PBE+rVV10L+U run on V₃CrO₄Br₄, atomically thin sheet (remark: doubtful: the run may have ended in a false, metastable or unconverged electronic or spin state) finished: calculated band gap = 0.0 eV